First-principles data

N12 run on Fe8Al2Si (C2/m), (001) surface, 5.3 Å film finished: magnetic moment = 1.53 μ_B/atom
r²SCAN+rVV10 run on CoTiGe (P31m, #157), Ru replacing Ge (next to 3 Co and 6 Ti), on 1 of 9 sublattice sites (remark: doubtful) finished: substitution energy = 1.81 eV
MACE-MPA-0 (machine-learned potential) run on B2 AlRh (Pm-3m, #221) finished: G_Hill = 103.8 GPa, polycrystalline Young's modulus (Hill) = 266.2 GPa, elastic stiffness c11 = 318.8 GPa, elastic stiffness c12 = 146.2 GPa, elastic stiffness c44 = 117.4 GPa, Poisson's ratio (Voigt–Reuss–Hill average) = 0.282
mBEEF run on SrBaGeAs2 (P21, #4) finished: photon energy at which the absorption coefficient reaches 10 μm⁻¹ = 1.440 eV, reflectivity R(λ = 589 nm) = 35.46 %, refractive index n (λ = 589 nm) = 3.568, extinction coefficient at 589 nm = 1.117, refractive index n (λ = 193 nm) = 1.417, extinction coefficient at 193 nm = 1.945
PET-OMat-S (machine-learned potential) run on Ni6Pt2CoCu5 (Cm, #8) finished: volume = 12.0 Å³ per atom
HSE06 run on Co2Sc7Se2 (Imm2, #44), (010) surface plane, 20.7 Å slab finished: theoretical electronic band gap = 0.00 eV
HSE06 run on IrCo5V5Ti (Cm, #8) (remark: doubtful: it includes the strain energy of another functional's geometry) finished: enthalpy of formation = -0.41 eV atom⁻¹
v2-sregTM run on Sn3In2Ba3 (Cmcm, #63) finished: electronic density of states near the Fermi level (within about 0.4 eV) = 0.413 states/eV per atom
LDA+U run on CuO (Fm-3m, #225) finished: electronic density of states near the Fermi level (within about 0.4 eV) = 0.672 states/eV per atom
r2SCAN run on Ni2PdCoSi4 (Pm, #6) finished: cell length a = 5.293 angstrom, b = 3.256 angstrom, unit-cell parameter c = 5.807 angstrom, angle β between the conventional lattice vectors a and c = 90.39 degrees
HSE06 run on Y3CoTe (P21/m), (110) surface, 3.5 Å film finished: theoretical electronic band gap = 0.00 eV
r2SCAN run on PdHf2Si2 (C2/m, #12), (100) surface plane, 4.5 Å slab finished: surface energy γ = 2.19 J/m^2